Compound; Space group; Method; Result
Mn₃Fe; Cmcm; r2SCAN; "mean Mn Bader volume 12.9 Å^3; mean Fe Bader volume 13.7 Å^3"
InSb₂O₄Cl; P4/mmm; r2SCAN; "mean In Bader volume 11.4 Å^3; mean Sb Bader volume 17.5 Å^3; mean O Bader volume 12.2 Å^3; mean Cl Bader volume 26.0 Å^3"
RhCu₂Au; P4/mmm; r2SCAN; "mean Rh Bader volume 15.4 Å^3; mean Cu Bader volume 10.6 Å^3; mean Au Bader volume 17.7 Å^3"
TlCuZrTeS₂; Cmcm; r2SCAN+rVV10; "mean Tl Bader volume 30.8 Å^3; mean Cu Bader volume 13.3 Å^3; mean Zr Bader volume 13.3 Å^3; mean Te Bader volume 34.7 Å^3; mean S Bader volume 28.5 Å^3"